Simulation summary

[PET-OMat-S (machine-learned potential)] Hf4NiAl in P4/mcc: isotropic shear modulus μ (Hill approximation) = 27.65 GPa, aggregate Young's modulus Y (VRH) = 76.66 GPa, single-crystal elastic constant C11 = 153.6 GPa, single-crystal elastic constant C12 = 108.2 GPa, single-crystal elastic constant C13 = 81.88 GPa, single-crystal elastic constant C33 = 159.7 GPa
[MACE-MPA-0 (machine-learned potential)] orthorhombic Pd6AgAl2 in Fmmm: isotropic shear modulus μ (Hill approximation) = 46.27 GPa, aggregate Young's modulus Y (VRH) = 125.3 GPa, Poisson's ratio (Voigt–Reuss–Hill average) = 0.354, v_L (polycrystal) = 4.596 km s⁻¹, transverse elastic wave velocity in the polycrystal = 2.187 km s⁻¹, Debye temperature Θ_D from the average sound velocity = 295.2 K
[MACE-MPA-0 (machine-learned potential)] tetragonal NbNiCuAl in I-4m2: isotropic shear modulus μ (Hill approximation) = 54.56 GPa, aggregate Young's modulus Y (VRH) = 148.3 GPa, single-crystal elastic constant C11 = 210.4 GPa, single-crystal elastic constant C12 = 157.1 GPa, single-crystal elastic constant C44 = 87.85 GPa, Poisson's ratio (Voigt–Reuss–Hill average) = 0.359
[DFT (PBEsol)] In4AlP4Sb in Cm (remark: doubtful: it relaxed to a cell whose proportions differ from the given one's by over 8%): isotropic shear modulus μ (Hill approximation) = 27.47 GPa, aggregate Young's modulus Y (VRH) = 71.77 GPa, single-crystal elastic constant C11 = 102.1 GPa, single-crystal elastic constant C12 = 44.76 GPa, single-crystal elastic constant C13 = 36.46 GPa, single-crystal elastic constant C33 = 116.9 GPa
[EAM (force field)] Ta5WPt2 in P-4m2: isotropic shear modulus μ (Hill approximation) = 63.97 GPa, aggregate Young's modulus Y (VRH) = 173.2 GPa, highest zone-center phonon frequency of the computed cell = 226.5 cm-1, formation energy referenced to the Pm-3n phases of W3Pt and Ta3Pt = -10.27 meV per atom, Poisson's ratio (Voigt–Reuss–Hill average) = 0.354, v_L (polycrystal) = 4.051 km s⁻¹
[PET-OMat-S (machine-learned potential)] monoclinic BeAg2SnTe2S2 in C2: isotropic shear modulus μ (Hill approximation) = 15.18 GPa, aggregate Young's modulus Y (VRH) = 40.74 GPa, highest zone-center phonon frequency of the computed cell = 526.6 cm-1, formation energy referenced to the I-4 phases of BeAg2SnS4 and BeAg2SnTe4 = 28.72 meV per atom, Poisson's ratio (Voigt–Reuss–Hill average) = 0.342, v_L (polycrystal) = 3.459 km s⁻¹
[PET-OMAD-S (machine-learned potential)] monoclinic HfTa2MoC4 in C2/m: isotropic shear modulus μ (Hill approximation) = 150.4 GPa, aggregate Young's modulus Y (VRH) = 383.7 GPa, Poisson's ratio (Voigt–Reuss–Hill average) = 0.276, v_L (polycrystal) = 6.144 km s⁻¹, transverse elastic wave velocity in the polycrystal = 3.418 km s⁻¹, Debye temperature Θ_D from the average sound velocity = 509.0 K
[PET-OMat-S (machine-learned potential)] Ti4SnC2P in P-6m2: isotropic shear modulus μ (Hill approximation) = 110.4 GPa, aggregate Young's modulus Y (VRH) = 266.4 GPa, single-crystal elastic constant C11 = 269.8 GPa, single-crystal elastic constant C12 = 81.03 GPa, single-crystal elastic constant C13 = 88.44 GPa, single-crystal elastic constant C33 = 313.4 GPa
[SevenNet-l3i5 (machine-learned potential)] tetragonal YFeGe in I4/mmm: isotropic shear modulus μ (Hill approximation) = 40.50 GPa, aggregate Young's modulus Y (VRH) = 105.5 GPa, single-crystal elastic constant C11 = 179.0 GPa, single-crystal elastic constant C12 = 75.37 GPa, single-crystal elastic constant C13 = 68.00 GPa, single-crystal elastic constant C33 = 86.61 GPa
[PET-OMAD-S (machine-learned potential)] rhombohedral V3Ru3Ga2 in R3m: isotropic shear modulus μ (Hill approximation) = 76.64 GPa, aggregate Young's modulus Y (VRH) = 206.3 GPa, single-crystal elastic constant C11 = 344.2 GPa, single-crystal elastic constant C12 = 171.1 GPa, single-crystal elastic constant C13 = 154.7 GPa, single-crystal elastic constant C33 = 358.5 GPa
[DFT (r2SCAN)] SnSO in Imma: isotropic shear modulus μ (Hill approximation) = 41.59 GPa, aggregate Young's modulus Y (VRH) = 103.8 GPa, Poisson's ratio (Voigt–Reuss–Hill average) = 0.247, v_L (polycrystal) = 4.994 km s⁻¹, transverse elastic wave velocity in the polycrystal = 2.893 km s⁻¹, Debye temperature Θ_D from the average sound velocity = 361.0 K
[SevenNet-l3i5 (machine-learned potential)] monoclinic AlGa3Sb4O16 in C2: isotropic shear modulus μ (Hill approximation) = 92.42 GPa, aggregate Young's modulus Y (VRH) = 236.6 GPa, highest zone-center phonon frequency of the computed cell = 736.9 cm-1, formation energy referenced to the Pnc2 phases of GaSbO4 and AlSbO4 = 0.585 meV per atom, Poisson's ratio (Voigt–Reuss–Hill average) = 0.280, v_L (polycrystal) = 6.968 km s⁻¹
[PET-OMat-S (machine-learned potential)] tetragonal Mn3Co5Ni2 in P4/mmm (remark: not the ground state): isotropic shear modulus μ (Hill approximation) = 78.97 GPa, aggregate Young's modulus Y (VRH) = 173.0 GPa, single-crystal elastic constant C11 = 177.1 GPa, single-crystal elastic constant C12 = -50.16 GPa, single-crystal elastic constant C13 = 69.21 GPa, single-crystal elastic constant C33 = 184.0 GPa
[DFT (LDA)] trigonal RbCdSbCl6 in P312 (remark: doubtful: it relaxed to a cell whose proportions differ from the given one's by over 8%): isotropic shear modulus μ (Hill approximation) = 4.69 GPa, aggregate Young's modulus Y (VRH) = 13.41 GPa, single-crystal elastic constant C11 = 45.37 GPa, single-crystal elastic constant C12 = 34.04 GPa, single-crystal elastic constant C13 = 24.33 GPa, single-crystal elastic constant C33 = 34.80 GPa
[MACE-MPA-0 (machine-learned potential)] hexagonal VNiGa in P-6m2: isotropic shear modulus μ (Hill approximation) = 58.09 GPa, aggregate Young's modulus Y (VRH) = 154.5 GPa, single-crystal elastic constant C11 = 271.1 GPa, single-crystal elastic constant C12 = 147.4 GPa, single-crystal elastic constant C13 = 81.36 GPa, single-crystal elastic constant C33 = 222.2 GPa
[SevenNet-0 (machine-learned potential)] CrWCo10 in Cm: isotropic shear modulus μ (Hill approximation) = 58.82 GPa, aggregate Young's modulus Y (VRH) = 158.4 GPa, highest zone-center phonon frequency of the computed cell = 278.8 cm-1, formation energy referenced to the Amm2 phases of CrCo5 and WCo5 = 7.397 meV per atom, Poisson's ratio (Voigt–Reuss–Hill average) = 0.346, v_L (polycrystal) = 4.949 km s⁻¹
[EAM (force field)] TaTi2Fe in Ama2 (remark: doubtful: it relaxed to a cell whose proportions differ from the given one's by over 8%): isotropic shear modulus μ (Hill approximation) = 44.62 GPa, aggregate Young's modulus Y (VRH) = 121.4 GPa, highest zone-center phonon frequency of the computed cell = 457.4 cm-1, formation energy referenced to the Pm-3n phases of Ta3Fe and Ti3Fe = 79.2 meV per atom, Poisson's ratio (Voigt–Reuss–Hill average) = 0.360, v_L (polycrystal) = 4.918 km s⁻¹
[PET-MAD-S 1.6 (machine-learned potential)] triclinic La4SiP2Se in P-1: isotropic shear modulus μ (Hill approximation) = 36.97 GPa, aggregate Young's modulus Y (VRH) = 93.09 GPa, highest zone-center phonon frequency of the computed cell = 254.8 cm-1, Poisson's ratio (Voigt–Reuss–Hill average) = 0.259, v_L (polycrystal) = 4.640 km s⁻¹, transverse elastic wave velocity in the polycrystal = 2.647 km s⁻¹
[MACE-MPA-0 (machine-learned potential)] monoclinic Zr4Ta2Si5 in C2/m: isotropic shear modulus μ (Hill approximation) = 55.54 GPa, aggregate Young's modulus Y (VRH) = 140.3 GPa, highest zone-center phonon frequency of the computed cell = 392.9 cm-1, Poisson's ratio (Voigt–Reuss–Hill average) = 0.263, v_L (polycrystal) = 5.062 km s⁻¹, transverse elastic wave velocity in the polycrystal = 2.869 km s⁻¹
[MACE-MPA-0 (machine-learned potential)] monoclinic Pb2HgO2Cl2 in C2/m: isotropic shear modulus μ (Hill approximation) = 9.54 GPa, aggregate Young's modulus Y (VRH) = 26.20 GPa, Poisson's ratio (Voigt–Reuss–Hill average) = 0.373, v_L (polycrystal) = 2.516 km s⁻¹, transverse elastic wave velocity in the polycrystal = 1.133 km s⁻¹, Debye temperature Θ_D from the average sound velocity = 133.9 K
[Stillinger-Weber (force field)] CdHg3Se2Te2 in R3m: isotropic shear modulus μ (Hill approximation) = 18.04 GPa, aggregate Young's modulus Y (VRH) = 47.93 GPa, single-crystal elastic constant C11 = 72.34 GPa, single-crystal elastic constant C12 = 34.21 GPa, single-crystal elastic constant C13 = 32.52 GPa, single-crystal elastic constant C33 = 76.71 GPa
[PET-OMat-S (machine-learned potential)] monoclinic V2MnSn3Si3 in C2: isotropic shear modulus μ (Hill approximation) = 49.56 GPa, aggregate Young's modulus Y (VRH) = 130.1 GPa, highest zone-center phonon frequency of the computed cell = 337.8 cm-1, Poisson's ratio (Voigt–Reuss–Hill average) = 0.313, v_L (polycrystal) = 5.158 km s⁻¹, transverse elastic wave velocity in the polycrystal = 2.692 km s⁻¹
[MACE-MPA-0 (machine-learned potential)] orthorhombic LaYPd2In4 in Amm2: isotropic shear modulus μ (Hill approximation) = 27.60 GPa, aggregate Young's modulus Y (VRH) = 73.77 GPa, Poisson's ratio (Voigt–Reuss–Hill average) = 0.336, v_L (polycrystal) = 3.738 km s⁻¹, transverse elastic wave velocity in the polycrystal = 1.857 km s⁻¹, Debye temperature Θ_D from the average sound velocity = 217.1 K
[Stillinger-Weber (force field)] monoclinic CdHgZn8S2Te8 in Cm: isotropic shear modulus μ (Hill approximation) = 22.32 GPa, aggregate Young's modulus Y (VRH) = 59.55 GPa, highest zone-center phonon frequency of the computed cell = 392.7 cm-1, formation energy referenced to the R3m phases of HgZn4STe4 and CdZn4STe4 = -0.076 meV per atom, Poisson's ratio (Voigt–Reuss–Hill average) = 0.334, v_L (polycrystal) = 3.920 km s⁻¹